Computed values

crystal & symmetry & system & method & result \\
\hline
intermetallic Ca5Pd2Bi & I4/mcm & - & r2SCAN & total magnetic moment per atom 0.00 μB per atom \\
V3Si2O8 & P21/c & - & r2SCAN+rVV10 & B0 141 GPa \\
Ba2BiIrO6 (barium bismuth iridium oxide) & R-3 & (0001) surface plane & r2SCAN & surface formation energy 0.60 J/m^2 \\
(010) intermetallic ZrFeCo surface & Imma & - & r2SCAN & O adsorption energy (r2SCAN) -2.751 eV \\